Computed values

Task: estimate the MACE-MPA-0 (machine-learned potential) result for CuAgAs2O4 [P1].
Answer: V/N 16.9 Å³ per atom

Q: What does rigid-ion Morse (force field) give for BaSr2Ti3O9 [P-3m1] (+2.4% isotropic strain within the (0001) plane)?
A: The V/N is 12.8 Å³ per atom.

Q: What does PBEsol give for Pb3Ge5Se2Te6 [Cm]?
A: The V/N is 27.6 Å³ per atom.

Task: estimate the PET-OMAD-S (machine-learned potential) result for Hf2TiPd4P4 [Pm].
Answer: V/N 15.8 Å³ per atom

Q: What does r2SCAN+D3(BJ) give for C5H5ClIAs [P2_1/m]?
A: The V/N is 16.7 Å³ per atom.

Q: What does HSE06 give for Cu3IrCd8 [Pm-3m]?
A: The V/N is 21.0 Å³ per atom.

Q: What does MEAM (force field) give for Mn3Co4 [I4/mmm]?
A: The V/N is 11.3 Å³ per atom.

Task: estimate the PBEsol result for PtRhNiAl3 [Pmmm].
Answer: V/N 13.1 Å³ per atom